Calculated properties

PW91+U run on CsTiOSe (Pmm2), on the lattice of RbTiOSe finished: total magnetic moment per atom = 0.25 μB/atom
DFT (PBE) run on La2NiVO6 (P4/mmm) (remark: doubtful) finished: total magnetic moment per atom = 0.22 μB/atom